{"formula": "LaYAl2O6", "sg": "R32, rhombohedral", "case": "ε_biax = -1.5% in the (0001) plane", "xc": "PBE", "cell parameter a [angstrom]": 5.282, "c lattice constant [angstrom]": 13.10, "crystal density [g/cm^3]": 5.947, "mean NN distance [angstrom]": 1.985, "minimum distance from O to its nearest neighbors [angstrom]": 1.890, "first-shell O bond distance (max.) [angstrom]": 1.912}
{"formula": "NbWSSe3", "sg": "P3m1, trigonal", "xc": "LAK", "D(E) averaged from about 0.2 eV below to about 0.2 eV above E_F [states/eV per atom]": 0.432}
{"formula": "CuGaW2O8", "sg": "P2, monoclinic", "case": "ε_biax = +0.5% in the (010) plane", "xc": "PBE", "cell parameter a [angstrom]": 4.692, "unit cell dimension b [angstrom]": 5.700, "c lattice constant [angstrom]": 5.017, "crystal density [g/cm^3]": 7.786, "mean NN distance [angstrom]": 1.905, "minimum distance from Ga to its nearest neighbors [angstrom]": 1.996}
{"formula": "B2 FeSi", "xc": "PBE", "remark": "doubtful: it includes the strain energy of another functional's geometry", "structural energy difference relative to the P213 form [meV/atom]": 28.30}
{"formula": "SnV3Ge4", "sg": "P-43m", "xc": "PBE+rVV10L", "computed energy gap [eV]": 0.00}
{"formula": "NaAgSe", "sg": "P4/nmm", "xc": "PBEsol", "remark": "without LO-TO splitting", "top zone-centre optical mode [cm-1]": 170}
{"formula": "CoCu", "sg": "P4/mmm, tetragonal", "xc": "MEAM (force field)", "mean atomic volume [A^3/atom]": 11.6}
{"formula": "ordered InP0.75As0.25", "sg": "R3m, rhombohedral", "case": "ε_biax = +1% in the (0001) plane", "xc": "GFN1-xTB (tight binding)", "mean atomic volume [A^3/atom]": 27.2}